Computed values

orthorhombic ordered Ga0.75Al0.25Sb in No. 38, +2.4% [001] uniaxial strain / DFT-LDA / elastic strain energy: 3.228 meV atom⁻¹ / axial stress under uniaxial loading (tensile positive): 1.575 GPa